Computed values

HfP2O6 [Pa-3]
functional: r2SCAN meta-GGA
remark: without LO-TO splitting
ω_max(Γ): 1254 cm⁻¹

ordered ZnGeAs₀.₅P₁.₅ [C2, no. 5]
functional: HSE06 hybrid DFT
total magnetic moment per atom: 0.00 μ_B/atom

MnF₂ [Pa-3, no. 205], temperature: 300
functional: Boltzmann equation in r²SCAN
remark: without scattering by spins
r2SCAN direction-averaged lattice thermal conductivity κL at 300 K: 3.4 W/(m K)
lattice thermal conductivity along the least conductive direction at 300 K (BTE, r2SCAN): 3.44 W/(m K)
lattice thermal conductivity anisotropy ratio κ_max/κ_min at 300 K (BTE, r2SCAN): 1.00
expt.: MnF2 (P42/mnm): thermal conductivity 7.7 W/(m K) (single crystal, along a, 300 K)

Sc₅Cu₁₂Al₁₂ [I-43m, no. 217]
functional: DFT (PBEsol)
volume per atom: 14.5 Å³ per atom

InSb2Se2S2Cl [C2/m]
functional: r²SCAN+rVV10
remark: without LO-TO splitting
ω_max(Γ): 278 cm⁻¹

YMg₂Si₂ [P4/mmm, no. 123], spin-orbit: if heavy
functional: r2SCAN meta-GGA
logarithmic average phonon frequency ω_log in r2SCAN, including any spin-orbit correction: 19.8 meV
r2SCAN λ⟨ω²⟩ with spin-orbit correction where applied: 192 meV²

wurtzite-derived Zn₃WN₄
functional: r2SCAN meta-GGA
r2SCAN phonon thermal conductivity in the a direction at 300 K from Boltzmann transport theory: 36.89 W/(m K)
lattice contribution to the thermal conductivity along b at 300 K (Boltzmann transport, r2SCAN meta-GGA): 33.15 W/(m K)
r2SCAN BTE lattice thermal conductivity along c at 300 K: 41.30 W/(m K)
phonon MFP at 50% of cumulative κL at 300 K from the Boltzmann transport equation with r2SCAN: 213.3 nm
lattice contribution to the thermal conductivity at 300 K (directional average, single isotope per element, r2SCAN + BTE): 42.02 W/(m K)
relative weight of four-phonon processes in the scattering of heat-conducting phonons at 300 K (r2SCAN Boltzmann transport): 8.2 %

Sr₂N [R-3m, no. 166]
functional: optB86b-vdW
volume per atom: 28.8 Å³ per atom